Calculated properties

At the DFT (r2SCAN) level, Y4PdSn8 (Pmm2) shows an unscreened free-carrier plasma energy ħω_p of 3.84 eV, a smallest eigenvalue of the unscreened plasma frequency tensor of 2.21 eV, a lowest plasmon frequency of 13.61 eV, a −ε1/ε2 at 633 nm of 0.06, a solar energy absorption of an opaque layer of 40 % and a visible light transmittance of a 10 nm film of 23 %.
At the DFT (r2SCAN) level, hexagonal LaSc₂Cu₆ (No. 191) shows an unscreened free-carrier plasma energy ħω_p of 4.60 eV, a smallest eigenvalue of the unscreened plasma frequency tensor of 4.22 eV, a lowest plasmon frequency of 12.11 eV, a −ε1/ε2 at 633 nm of 1.1, a solar energy absorption of an opaque layer of 33 % and a visible light transmittance of a 10 nm film of 44 %.
According to DFT (r2SCAN), trigonal Mo₂Zn₉Ga₃ (No. 164) has an unscreened free-carrier plasma energy ħω_p of 4.14 eV, a smallest eigenvalue of the unscreened plasma frequency tensor of 4.02 eV, a lowest plasmon frequency of 14.45 eV, a solar energy absorption of an opaque layer of 53 %, a visible light transmittance of a 10 nm film of 32 % and a bandwidth of hyperbolic dispersion of 0.00 eV.
At the DFT (r2SCAN) level, Pt3SnBi2 (Cmcm) shows an unscreened free-carrier plasma energy ħω_p of 4.90 eV, a lowest plasmon frequency of 13.59 eV, a −ε1/ε2 at 633 nm of 0.84, a solar energy absorption of an opaque layer of 28 %, a visible light transmittance of a 10 nm film of 25 % and a bandwidth of hyperbolic dispersion of 0.00 eV.
According to DFT (r2SCAN), orthorhombic Sc₆NiZn₅ (No. 65) has an unscreened free-carrier plasma energy ħω_p of 3.88 eV, a smallest eigenvalue of the unscreened plasma frequency tensor of 3.17 eV, a lowest plasmon frequency of 13.35 eV, a solar energy absorption of an opaque layer of 47 %, a visible light transmittance of a 10 nm film of 32 % and a bandwidth of hyperbolic dispersion of 0.00 eV.
According to DFT (r2SCAN), Ba2LaAg6 (P6/mmm) has an unscreened free-carrier plasma energy ħω_p of 3.79 eV, a smallest eigenvalue of the unscreened plasma frequency tensor of 2.77 eV, a lowest plasmon frequency of 8.19 eV, a −ε1/ε2 at 633 nm of 0.48, a solar energy absorption of an opaque layer of 40 % and a visible light transmittance of a 10 nm film of 40 %.
According to DFT (r2SCAN), tetragonal Zr₄PtCu (No. 123) has an unscreened free-carrier plasma energy ħω_p of 3.70 eV, a smallest eigenvalue of the unscreened plasma frequency tensor of 2.85 eV, a lowest plasmon frequency of 15.42 eV, a −ε1/ε2 at 633 nm of 0.02, a solar energy absorption of an opaque layer of 38 % and a visible light transmittance of a 10 nm film of 17 %.
At the DFT (r2SCAN) level, orthorhombic Mo₅Cr₃ (No. 65) shows an unscreened free-carrier plasma energy ħω_p of 6.12 eV, a smallest eigenvalue of the unscreened plasma frequency tensor of 5.88 eV, a lowest plasmon frequency of 11.00 eV, a solar energy absorption of an opaque layer of 36 %, a visible light transmittance of a 10 nm film of 13 % and a bandwidth of hyperbolic dispersion of 0.00 eV.
At the r2SCAN+rVV10 level, In3SbTe2 (I4/mmm) shows an unscreened free-carrier plasma energy ħω_p of 5.91 eV, a smallest eigenvalue of the unscreened plasma frequency tensor of 5.02 eV, a lowest plasmon frequency of 13.97 eV, a solar energy absorption of an opaque layer of 41 %, a visible light transmittance of a 10 nm film of 16 % and a bandwidth of hyperbolic dispersion of 0.00 eV.
At the DFT (r2SCAN) level, Bi3O5 (C2/m) shows an unscreened free-carrier plasma energy ħω_p of 2.30 eV, a smallest eigenvalue of the unscreened plasma frequency tensor of 0.25 eV, a lowest plasmon frequency of 1.36 eV, an onset of interband transitions of 1.42 eV, an extent of the optically clear region above the plasmon energy of 0.05 eV and a solar energy absorption of an opaque layer of 76 %.
According to DFT (r2SCAN), tetragonal La₂Ni₄InAs₃ (No. 115) has an unscreened free-carrier plasma energy ħω_p of 3.75 eV, a smallest eigenvalue of the unscreened plasma frequency tensor of 3.09 eV, a lowest plasmon frequency of 14.82 eV, a solar energy absorption of an opaque layer of 49 %, a visible light transmittance of a 10 nm film of 32 % and a bandwidth of hyperbolic dispersion of 0.00 eV.
According to DFT (r2SCAN), tetragonal Hf₅RuZn₄ (No. 123) has an unscreened free-carrier plasma energy ħω_p of 2.19 eV, a smallest eigenvalue of the unscreened plasma frequency tensor of 2.04 eV, a lowest plasmon frequency of 15.80 eV, a solar energy absorption of an opaque layer of 44 %, a visible light transmittance of a 10 nm film of 18 % and a bandwidth of hyperbolic dispersion of 0.00 eV.
At the DFT (r2SCAN) level, monoclinic Sc₆As₃PS₂ (No. 12) shows an unscreened free-carrier plasma energy ħω_p of 4.25 eV, a lowest plasmon frequency of 18.18 eV, a solar energy absorption of an opaque layer of 60 %, a visible light transmittance of a 10 nm film of 44 %, a bandwidth of hyperbolic dispersion of 0.00 eV and an average interband ε₂ between 800 and 2500 nm of 2.6.
At the DFT (r2SCAN) level, tetragonal Y₂RuIr₃P₄ (No. 115) shows an unscreened free-carrier plasma energy ħω_p of 3.88 eV, a smallest eigenvalue of the unscreened plasma frequency tensor of 2.51 eV, a lowest plasmon frequency of 20.66 eV, a solar energy absorption of an opaque layer of 52 %, a visible light transmittance of a 10 nm film of 32 % and a bandwidth of hyperbolic dispersion of 0.00 eV.
At the DFT (r2SCAN) level, orthorhombic LaNiCu (No. 51) shows an unscreened free-carrier plasma energy ħω_p of 3.70 eV, a smallest eigenvalue of the unscreened plasma frequency tensor of 3.08 eV, a lowest plasmon frequency of 11.04 eV, a −ε1/ε2 at 633 nm of 0.27, a solar energy absorption of an opaque layer of 40 % and a visible light transmittance of a 10 nm film of 25 %.
According to DFT (r2SCAN), tetragonal HfNiP₂ (No. 129) has an unscreened free-carrier plasma energy ħω_p of 4.27 eV, a smallest eigenvalue of the unscreened plasma frequency tensor of 2.56 eV, a lowest plasmon frequency of 20.78 eV, a −ε1/ε2 at 633 nm of 0.08, a solar energy absorption of an opaque layer of 40 % and a visible light transmittance of a 10 nm film of 23 %.
At the DFT (r2SCAN) level, tetragonal Ti₈Nb (No. 139) shows an unscreened free-carrier plasma energy ħω_p of 4.47 eV, a smallest eigenvalue of the unscreened plasma frequency tensor of 4.38 eV, a lowest plasmon frequency of 17.80 eV, a −ε1/ε2 at 633 nm of 0.12, a solar energy absorption of an opaque layer of 39 % and a visible light transmittance of a 10 nm film of 25 %.
According to DFT (r2SCAN), monoclinic Ca₂NiCu (No. 11) has an unscreened free-carrier plasma energy ħω_p of 3.77 eV, a smallest eigenvalue of the unscreened plasma frequency tensor of 2.61 eV, a lowest plasmon frequency of 7.34 eV, a −ε1/ε2 at 633 nm of 0.27, a solar energy absorption of an opaque layer of 41 % and a visible light transmittance of a 10 nm film of 33 %.
At the DFT (r2SCAN) level, orthorhombic LaAg₂In₃ (No. 71) shows an unscreened free-carrier plasma energy ħω_p of 3.29 eV, a smallest eigenvalue of the unscreened plasma frequency tensor of 2.83 eV, a lowest plasmon frequency of 11.28 eV, a −ε1/ε2 at 633 nm of 0.62, a solar energy absorption of an opaque layer of 33 % and a visible light transmittance of a 10 nm film of 23 %.
According to DFT (r2SCAN), rhombohedral BaCu₆Al₁₂ (No. 166) has an unscreened free-carrier plasma energy ħω_p of 3.45 eV, a smallest eigenvalue of the unscreened plasma frequency tensor of 3.23 eV, a lowest plasmon frequency of 13.51 eV, a −ε1/ε2 at 633 nm of 0.32, a solar energy absorption of an opaque layer of 31 % and a visible light transmittance of a 10 nm film of 13 %.
According to DFT (r2SCAN), Ti2PdPtCu2Ga2 (P-4m2) has an unscreened free-carrier plasma energy ħω_p of 2.62 eV, a smallest eigenvalue of the unscreened plasma frequency tensor of 2.56 eV, a lowest plasmon frequency of 14.76 eV, a solar energy absorption of an opaque layer of 48 %, a visible light transmittance of a 10 nm film of 29 % and a bandwidth of hyperbolic dispersion of 0.00 eV.
According to DFT (r2SCAN), tetragonal YPt₂In₇ (No. 139) has an unscreened free-carrier plasma energy ħω_p of 5.27 eV, a smallest eigenvalue of the unscreened plasma frequency tensor of 4.36 eV, a lowest plasmon frequency of 12.36 eV, a −ε1/ε2 at 633 nm of 0.17, a solar energy absorption of an opaque layer of 36 % and a visible light transmittance of a 10 nm film of 20 %.
At the DFT (r2SCAN) level, CaLa2Cu4Si4 (Immm) shows an unscreened free-carrier plasma energy ħω_p of 3.20 eV, a smallest eigenvalue of the unscreened plasma frequency tensor of 2.26 eV, a lowest plasmon frequency of 14.32 eV, a −ε1/ε2 at 633 nm of 0.06, a solar energy absorption of an opaque layer of 48 % and a visible light transmittance of a 10 nm film of 36 %.
At the DFT (r2SCAN) level, monoclinic La₈CuGa₂ (No. 12) shows an unscreened free-carrier plasma energy ħω_p of 2.22 eV, a smallest eigenvalue of the unscreened plasma frequency tensor of 1.83 eV, a lowest plasmon frequency of 10.97 eV, a −ε1/ε2 at 633 nm of 0.36, a solar energy absorption of an opaque layer of 34 % and a visible light transmittance of a 10 nm film of 19 %.